First-principles data

Ba2LuInO5 [Cm]; HSE06; density 6.776 g/cc; ⟨dNN⟩ 2.209 Å; a-axis length 12.08 Å; lattice constant b 4.373 Å; c-axis lattice parameter 6.370 Å; interaxial angle β in the conventional cell 110.2 °
LiZn2GaSe4 [I-42m], Ti substituting for Ga, 1 in 4; N12; cell spin magnetic moment 1.001 μB; largest atomic spin magnetic moment 0.812 μB
tetragonal RuSn2 [I4/mcm, no. 140], Ru-site Fe (FeRu), x_Fe = 25%; PBEsol+DMFT; long-time d-shell moment in the paramagnet (maximum over sites) 1.772 μB; maximum equal-time d-shell moment 2.256 μB
hexagonal MgCdZnSe3 [P63mc, no. 186]; r2SCAN; theoretical VBM–CBM gap 1.64 eV
TiRu, (110) surface slab, thickness ≈ 9 Å, Ta substituted for the outermost Ti; r2SCAN+rVV10; density of states within about 0.2 eV of the Fermi energy 0.522 states/eV per atom
orthorhombic CoNiRu2Cu3 [Imm2, no. 44]; r2SCAN; heat of formation 0.24 eV atom⁻¹
rhombohedral La8PtAs3Te4 [R-3m, no. 166]; BEEF-vdW; density of states within about 0.4 eV of the Fermi energy 0.688 states/eV per atom
trigonal BaFeO6I [P312, no. 149], neutral I self-interstitial (I_i), 27-atom simulation cell; rMS-RPBEl (remark: not the ground state); cell spin magnetic moment 14 μB; largest atomic spin magnetic moment 4.012 μB
tetragonal SnS2 [I-42d, no. 122], Sn-site Al (AlSn), 1 in every 10 substituted; LAK; cell spin magnetic moment 1 μB; largest atomic spin magnetic moment 0.100 μB
orthorhombic Mg2LaNbN4 [Pmn21, no. 31], N-site S (SN) (site 3 of 3), 1 in every 16 substituted; HSE06; theoretical width of the largest electronic gap close to EF 1.850 eV; theoretical HOMO-LUMO gap 0.942 eV; cell spin magnetic moment 1 μB; largest atomic spin magnetic moment 0.249 μB
NaPSe3 [P-1]; SG4 (remark: doubtful: it includes the strain energy of another functional's geometry); heat of formation -0.38 eV atom⁻¹
rock-salt HfC, Hf-site Au (AuHf), 1 in every 16 substituted; r2SCAN; density of states within about 0.4 eV of the Fermi energy 0.165 states/eV per atom
FrLuS2 [R-3m]; LDA (remark: doubtful: it includes the strain energy of another functional's geometry); heat of formation -1.87 eV atom⁻¹
Ni3GeSi2 [P21/m]; rev-vdW-DF2; density of states within about 0.4 eV of the Fermi energy 0.325 states/eV per atom
orthorhombic YbPtGe [Pnma, no. 62], (001) facet, slab thickness = 3.7 Å; PBEsol; density of states within about 0.2 eV of the Fermi energy 3.131 states/eV per atom
orthorhombic Ca3SiO [Imma, no. 74], Ca-site Ti (TiCa) (11-fold site), 1 in every 18 substituted; PBEsol (remark: doubtful: the moment doesn't fit the electron count, so bands are partly filled on this k-mesh); cell spin magnetic moment 1.852 μB; largest atomic spin magnetic moment 1.013 μB
Np4SO3 [Pm-3m]; SevenNet-l3i5 (machine-learned potential); compression modulus 120 GPa
tetragonal Cs2SnCl4Br2 [I4/mmm, no. 139]; LDA (remark: doubtful); hole eff. mass (directional harmonic avg.) 1.605 m_e
monoclinic NaO2Cl [C2/c, no. 15]; MACE-MPA-0 (machine-learned potential); heat of formation -0.84 eV atom⁻¹ [expt.: formation enthalpy = -307 kJ/mol (298.15 K)]
triclinic Mg3Cd4S4Se3 [P1, no. 1], S-site Bi (BiS) (next to 1 Cd and 3 Mg), 1 in every 8 substituted; WC (remark: doubtful); theoretical width of the largest electronic gap close to EF 0.354 eV
orthorhombic Ta4TiC5 [Immm, no. 71], (001) facet, slab thickness = 7.8 Å; PET-OMat-S (machine-learned potential); γ_surf 2.95 J/m2
corundum-type Ti2O3 [R-3c], Pd substituting for Ti, 1 in 16; PBEsol; substitution energy 4.77 eV
rhombohedral GeSi8C [R3m, no. 160]; HSE12s; density of states within about 0.4 eV of the Fermi energy 0.030 states/eV per atom
Sn3PS4F3 [R3], neutral S vacancy (site 2 of 2), 33-atom cell; HSE06; theoretical width of the largest electronic gap close to EF 2.904 eV; theoretical HOMO-LUMO gap 2.904 eV